At the HSE06 on r²SCAN+rVV10 geometries level, layered hexagonal (held flat) GaN with Zn on 6.25% of the cation sites and compensating vacancies on 2.08% of the N sites (stress-free, one quasi-random Ga45Zn3N47 cell) (remark: not checked against measurements) shows an energy referenced to the wurtzite polymorph of 446.0 meV per formula unit.
According to PBEsol, zinc-blende-type AlN alloyed with Ga at a cation fraction of 66.7% (fully relaxed, single Ga32Al16N48 SQS) (remark: not checked against measurements) has an energy referenced to the wurtzite polymorph of 17.8 meV per formula unit.
According to r2SCAN, zinc blende Ga0.75Sc0.25N with Lu on 8.33% of the cation sites (stress-free, one quasi-random Ga32Sc12Lu4N48 cell) (remark: not checked against measurements) has an energy referenced to the wurtzite polymorph of 67.4 meV per formula unit.
At the r2SCAN level, rock salt ZnO with Be on 4.17% of the cation sites (stress-free, one quasi-random Zn46Be2O48 cell) (remark: the same calculation in r2SCAN+rVV10 missed its lab check) shows an energy referenced to the wurtzite polymorph of 241.2 meV per formula unit.
According to PBEsol, zinc-blende-type GaN alloyed with Y at a cation fraction of 25% (fully relaxed, single Ga36Y12N48 SQS) (remark: not checked against measurements) has an energy referenced to the wurtzite polymorph of 71.3 meV per formula unit.
At the r2SCAN level, Al0.83Sc0.17N in the NaCl (B1) structure containing 4.17% gadolinium on the metal sites (fully relaxed, single Al38Sc8Gd2N48 SQS) (remark: the same calculation in r2SCAN+rVV10 missed its lab check) shows an energy referenced to the wurtzite polymorph of 315.6 meV per formula unit.
At the LDA level, layered hexagonal Al0.67Sc0.33N alloyed with Lu (16.7% of the cation sublattice), flat layers imposed (fully relaxed, single Al24Sc16Lu8N48 SQS) (remark: not checked against measurements) shows an energy referenced to the wurtzite polymorph of 30.4 meV per formula unit.
According to PBEsol, Ge-doped rocksalt Al0.75Sc0.25N with Ge on 12.5% of cation sites and charge-compensating cation vacancies on 4.17% (fully relaxed, single Al28Sc12Ge6N48 SQS) (remark: the same calculation in r2SCAN+rVV10 missed its lab check) has an energy referenced to the wurtzite polymorph of 104.6 meV per formula unit.
At the HSE06 on r²SCAN+rVV10 geometries level, AlN in the NaCl (B1) structure containing 16.7% indium on the metal sites (fully relaxed, single Al40In8N48 SQS) (remark: the same calculation in r2SCAN+rVV10 missed its lab check) shows an energy referenced to the wurtzite polymorph of 478.1 meV per formula unit.
At the LDA level, rock salt AlN with Zn on 16.7% of the cation sites and Zr on 16.7% of the cation sites (stress-free, one quasi-random Al32Zn8Zr8N48 cell) (remark: the same calculation in r2SCAN+rVV10 missed its lab check) shows an energy referenced to the wurtzite polymorph of 179.0 meV per formula unit.
According to r²SCAN+rVV10, rock salt Al0.83Sc0.17N with Y on 16.7% of the cation sites (stress-free, one quasi-random Al32Sc8Y8N48 cell) (remark: this method missed its lab check) has an energy referenced to the wurtzite polymorph of 206.6 meV per formula unit.
At the r²SCAN+rVV10 level, ZB GaN containing 33.3% zinc and 16.7% tantalum (cation basis) (fully relaxed, single Ga24Zn16Ta8N48 SQS) (remark: not checked against measurements) shows an energy referenced to the wurtzite polymorph of 34.7 meV per formula unit.
At the LDA level, layered hexagonal ZnO alloyed with Mg (4.17% of the cation sublattice), flat layers imposed (fully relaxed, single Zn46Mg2O48 SQS) (remark: not checked against measurements) shows an energy referenced to the wurtzite polymorph of 115.6 meV per formula unit.
At the r2SCAN level, ZB AlN containing 12.5% calcium and 12.5% germanium (cation basis) (fully relaxed, single Al36Ca6Ge6N48 SQS) (remark: not checked against measurements) shows an energy referenced to the wurtzite polymorph of 31.8 meV per formula unit.
According to HSE06 on r²SCAN+rVV10 geometries, GaN in the NaCl (B1) structure containing 41.7% yttrium on the metal sites (fully relaxed, single Ga28Y20N48 SQS) (remark: the same calculation in r2SCAN+rVV10 missed its lab check) has an energy referenced to the wurtzite polymorph of 341.2 meV per formula unit.
According to r2SCAN, ZB GaN containing 25% calcium and 25% hafnium (cation basis) (fully relaxed, single Ga24Ca12Hf12N48 SQS) (remark: not checked against measurements) has an energy referenced to the wurtzite polymorph of 105.2 meV per formula unit.
At the LDA level, layered hexagonal (held flat) AlN with Ca on 16.7% of the cation sites and Si on 16.7% of the cation sites (stress-free, one quasi-random Al32Ca8Si8N48 cell) (remark: not checked against measurements) shows an energy referenced to the wurtzite polymorph of 259.5 meV per formula unit.
According to HSE06 on r²SCAN+rVV10 geometries, zinc blende AlN with Ca on 25% of the cation sites and Ta on 12.5% of the cation sites (stress-free, one quasi-random Al30Ca12Ta6N48 cell) (remark: not checked against measurements) has an energy referenced to the wurtzite polymorph of 56.8 meV per formula unit.
At the HSE06 on r²SCAN+rVV10 geometries level, layered hexagonal (held flat) AlN with Y on 25% of the cation sites, with the dopants filling whole columns along c (stress-free, Al36Y12N48 cell) (remark: not checked against measurements) shows an energy referenced to the wurtzite polymorph of 298.3 meV per formula unit.
According to r²SCAN+rVV10, AlN in the NaCl (B1) structure containing 29.2% scandium on the metal sites (fully relaxed, single Al34Sc14N48 SQS) (remark: this method missed its lab check) has an energy referenced to the wurtzite polymorph of 127.6 meV per formula unit.
At the r²SCAN+rVV10 level, layered hexagonal ZnO alloyed with Sr (16.7% of the cation sublattice), flat layers imposed (fully relaxed, single Zn40Sr8O48 SQS) (remark: not checked against measurements) shows an energy referenced to the wurtzite polymorph of 128.6 meV per formula unit.
According to PBEsol, layered hexagonal (held flat) GaN with Ca on 6.25% of the cation sites and compensating vacancies on 2.08% of the N sites (stress-free, one quasi-random Ga45Ca3N47 cell) (remark: not checked against measurements) has an energy referenced to the wurtzite polymorph of 382.1 meV per formula unit.
According to r2SCAN, planar-constrained hexagonal h-GaN doped with Ti on 12.5% of cation sites and charge-balanced by 4.17% cation vacancies (fully relaxed, single Ga40Ti6N48 SQS) (remark: not checked against measurements) has an energy referenced to the wurtzite polymorph of 343.3 meV per formula unit.
At the r²SCAN+rVV10 level, zinc-blende-type ZnO alloyed with Mg at a cation fraction of 75% (fully relaxed, single Mg36Zn12O48 SQS) (remark: not checked against measurements) shows an energy referenced to the wurtzite polymorph of 52.6 meV per formula unit.